Simulation summary

crystal	symmetry	system	method	remark	result
Hf0.5Zr0.5O2 (polar orthorhombic Pca2₁) doped with Mg on 3.12% of the cation sublattice and charge-balanced by vacancies on 1.56% of O sites	-	(001) film, +3% epitaxial strain, one Zr16Hf15MgO63 SQS supercell	r²SCAN+rVV10	-	density 7.666 g/cm³; effective polar phonon frequency 272 cm-1
TiSi (titanium monosilicide)	Pnma	Ti randomly substituted for Si, defect-to-lattice-site ratio 12.0:100, corresponding to 24% of the silicon positions	PBEsol	the lattice partly rebuilt itself on relaxing; a cell changed shape, which a film might not allow	density 4.42 g/cm³; volume change from the perfect crystal with as many sites (uncertain by 0.5 points or more) 4.3 %